Computed values

## oxygen on Mo_ML/W(110) exposed to 30 L O2 at 400 K
kinetic Monte Carlo on the mean of r²SCAN and BEEF-vdW results
oxygen coverage: 0.79 ML

## oxygen on a monolayer of Pd on Au(111), after 3 L of O2 at 350 K
r²SCAN (VASP) results
adsorption energy of the last O atoms: -1.59 eV
mean O adsorption energy: -1.55 eV